Zn15SnP8N24 [P1, no. 1] by r²SCANh → computed band gap with spin-orbit coupling 2.12 eV, density 5.48 g/cm³, energy above competing phases 70 meV/atom
Dy10TiSi9O34 [Cm, no. 8] by HSE06 (remark: 4f levels left out) → computed band gap with spin-orbit coupling 5.01 eV
LuAg4Sc3S8 [P3m1] by HSE06 → computed band gap with spin-orbit coupling 2.59 eV
Mg4Cd4Zn7GeSe16 [I-4, no. 82] by r2SCAN → computed band gap with spin-orbit coupling 0.66 eV
Li6Cd2ZnSi3Se12 [I-4, no. 82] by HSE06 → computed band gap with spin-orbit coupling 3.50 eV
Sr7MgBe13As14 [P3, no. 143] by HSE06 → computed band gap with spin-orbit coupling 1.10 eV
Cs2KNa4SbTe2 [I4/mmm, no. 139] by HSE06+D3 → computed band gap with spin-orbit coupling 1.81 eV, energy above competing phases 6 meV/atom
Mg2FeRu3Os2Si8 [P-1, no. 2] by HSE06 → computed band gap with spin-orbit coupling 0.39 eV
Cs8Zn11GeS16 [P1, no. 1] by HSE06 → computed band gap with spin-orbit coupling 2.85 eV
YHf6N9 [R-3] by r²SCANh → computed band gap with spin-orbit coupling 2.56 eV, density 9.64 g/cm³, energy above competing phases 53 meV/atom
Ra7Ba25O32 [Pm-3m, no. 221] by LDA → computed band gap with spin-orbit coupling 1.26 eV
TlMg5RhSn11O30 [Cm, no. 8] by HSE06 → computed band gap with spin-orbit coupling 1.87 eV, density 5.86 g/cm³, energy above competing phases 73 meV/atom